DFT results

formula  space group  theory  density [g/cm3]  average nearest-neighbor distance [Å]  unit-cell parameter a [Å]  lattice parameter c [Å]  mean nearest-neighbour (NN) distance of gold for a coordination number of 14 [Å]  mean nearest-neighbour (NN) distance of silver for a coordination number of 14 [Å]
RhAgAuZn3  I4/mmm  r2SCAN  11.30  2.643  4.247  19.68  2.904  2.898